Task: estimate the r²SCAN-D4//ωB97X-D3(BJ) result for the gas-phase ligand exchange WF6 + SiH2Cl2 → WClF5 + SiH2ClF (remark: not checked against measurements).
Answer: singlet TS enthalpy relative to isolated reactants (T = 298 K) 114.4 kJ mol⁻¹

Q: What does PBE0-D3(BJ)//ωB97X-D3(BJ) give for the gas-phase reaction HfCpCl3 + SiF(OH)(OSiH3)2 → Hf(OSiF(OSiH3)2)Cl3 + CpH (second reactant: a molecular model of a silanol beside a fluoride; surface modeled: silica) (remark: not checked against measurements; another of the model's groups binds in the highest saddle, which may lie too low)?
A: The singlet TS enthalpy relative to isolated reactants (T = 298 K) is 45.6 kJ mol⁻¹.

Q: What does ωB97M-V//PBE0-D3(BJ) give for the gas-phase reaction SiH3(NMe2) + NH3 → SiH3(NH2) + HNMe2 (remark: not checked against measurements; the barrier from the reactants' complex may be much higher)?
A: The single-step enthalpy barrier at 298 K from separated reactants is 106.1 kJ mol⁻¹, the ΔG‡ (298 K, 1 bar), one step, relative to separated reactants is 155 kJ mol⁻¹, the ΔG‡ (500 K, 1 bar), one step, relative to separated reactants is 189 kJ mol⁻¹ and the ΔG‡ (700 K, 1 bar), one step, relative to separated reactants is 221 kJ mol⁻¹.

Task: estimate the CCSD(T)//ωB97X-D3(BJ) result for the gas-phase formation of Ga(HCOO)(CH$_{3}$)$_{2}$ and CH$_{4}$ from Ga(CH$_{3}$)$_{3}$ and HCOOH by protonolysis (remark: the same calculation in ωB97M-V missed its lab check on activation energies; its basis overbinds saddles with such heavy atoms, so the barrier is probably too low).
Answer: singlet TS enthalpy relative to isolated reactants (T = 298 K) -26.8 kJ mol⁻¹

Task: estimate the PBE0-D3(BJ) result for the gas-phase reaction InH2(nPr) → InH3 + propene (remark: not checked against measurements).
Answer: enthalpy of activation at 298 K (one step) 130.7 kJ mol⁻¹ and S$_{TS}$ − S$_{reactants}$ at 298 K and 1 bar, single step -16 J/(mol K)

Task: estimate the r²SCAN-D4//ωB97M-V result for the gas-phase reaction MoHI3 → MoI2 + HI (remark: not checked against measurements; the products need a change of spin).
Answer: enthalpy of activation at 298 K (one step) 254.6 kJ mol⁻¹

Task: estimate the r²SCAN-D4//ωB97X-D3(BJ) result for the abstraction reaction NbBr$_{5}$ + CH$_{3}$ → NbBr$_{4}$ + CH$_{3}$Br in the gas phase (remark: the same calculation in ωB97M-V missed its lab check on activation energies).
Answer: enthalpic barrier at 298 K from infinitely separated reactants along the doublet reaction path -2.4 kJ mol⁻¹

Q: What does rev-vdW-DF2//PBE0-D3(BJ) give for the gas-phase reaction Hf(N(CH3)2)4 → HfH(N(CH3)2)3 + CH3NCH2 (remark: the same calculation in ωB97M-V missed its lab check on main-group barriers; the saddle lies below the separated products)?
A: The activation enthalpy at 298 K (one step) is 164.0 kJ mol⁻¹.

Task: estimate the ωB97M(2)//ωB97M-V result for the gas-phase reaction Ti(NMe2)3(OtBu) → Ti(NMe2)3(OH) + Me2C=CH2 (remark: not checked against measurements).
Answer: enthalpy of activation at 298 K (one step) 246.0 kJ mol⁻¹

Task: estimate the ωB97M-V//ωB97X-D3(BJ) result for the gas-phase protolysis MoH2Cp2 + HI → MoHCp2I + H2 (remark: this method missed its lab check on activation energies).
Answer: singlet TS enthalpy relative to isolated reactants (T = 298 K) 71.7 kJ mol⁻¹

Q: What does CCSD(T)//ωB97X-D3(BJ) give for the gas-phase addition MoO2F2 + Si2H6 → MoO(SiH3O)(SiH3)F2 (remark: not checked against measurements; its basis overbinds saddles with such heavy atoms, so the barrier is probably too low)?
A: The singlet TS enthalpy relative to isolated reactants (T = 298 K) is 115.8 kJ mol⁻¹.

Task: estimate the PBE0-D3(BJ)//ωB97M-V result for the gas-phase reaction TiCl3(StBu) → TiCl3(SH) + Me2C=CH2 (remark: not checked against measurements; a lower saddle may have been missed).
Answer: enthalpy of activation at 298 K (one step) 143.8 kJ mol⁻¹

Task: estimate the ωB97M-V//PBE0-D3(BJ) result for the gas-phase reaction In(OiPr)3 → In(OH)(OiPr)2 + propene (remark: not checked against measurements).
Answer: enthalpy of activation at 298 K (one step) 253.8 kJ mol⁻¹, ΔG‡ (298 K, 1 bar), one step 246 kJ mol⁻¹, ΔG‡ (500 K, 1 bar), one step 241 kJ mol⁻¹ and ΔG‡ (700 K, 1 bar), one step 235 kJ mol⁻¹

Task: estimate the r²SCAN-D4//PBE0-D3(BJ) result for the gas-phase reaction Ca(OtBu)2 → Ca(OH)(OtBu) + Me2C=CH2 (remark: not checked against measurements).
Answer: enthalpy of activation at 298 K (one step) 253.6 kJ mol⁻¹

Q: What does r²SCAN-D4//ωB97X-D3(BJ) give for the gas-phase ligand exchange SiH3N(CH3)2 + AlCl3 → SiH2ClN(CH3)2 + AlHCl2 (remark: not checked against measurements; the saddle lies below the separated products)?
A: The singlet TS enthalpy relative to isolated reactants (T = 298 K) is 11.0 kJ mol⁻¹.

Q: What does ωB97M-V//ωB97X-D3(BJ) give for the gas-phase reaction Hf(N(CH3)2)3Cp + C6H5OH → Hf(OC6H5)(N(CH3)2)3 + CpH (second reactant: a molecular model of a phenolic hydroxyl; surface modeled: an oxidised carbon mask, or a resist) (remark: not checked against measurements)?
A: The singlet TS enthalpy relative to isolated reactants (T = 298 K) is 47.0 kJ mol⁻¹.